Computed values

r2SCAN+DMFT at 600 K with a fixed double counting, paramagnetic predicts that monoclinic TaV<sub>5</sub>C<sub>3</sub> [C2/m] has an E<sub>g</sub> (DMFT, paramagnetic) of 0.0 eV, a DMFT quasiparticle mass enhancement m*/m<sub>b</sub> of 1.23, a DMFT electronic specific heat coefficient per formula unit of 16.1 mJ/(mol K²), a largest DMFT instantaneous local moment m<sub>inst</sub> along the spin quantisation axis of 1.80 Bohr magnetons and a largest long-lived local moment along one axis in paramagnetic DMFT of 0.15 Bohr magnetons.
r2SCAN+DMFT at 600 K with a fixed double counting, paramagnetic predicts that trigonal MnCo<sub>3</sub>Ge<sub>2</sub> [P-3m1] has an E<sub>g</sub> (DMFT, paramagnetic) of 0.0 eV, a largest DMFT instantaneous local moment m<sub>inst</sub> along the spin quantisation axis of 3.57 Bohr magnetons and a largest long-lived local moment along one axis in paramagnetic DMFT of 3.38 Bohr magnetons.